According to WC, CdBe$_2$Ge$_2$ in P4/nmm has a formation energy from the elements of 0.24 eV per atom.
At the GW (G₀W₀@PBE) level, rock-salt PbTe in Fm-3m (-1.2% uniaxial strain along [001]) shows a calculated VBM–CBM gap of 1.02 eV. Experimentally, unstrained PbTe (rock salt, Fm-3m) has a band gap of 0.31 eV (300 K).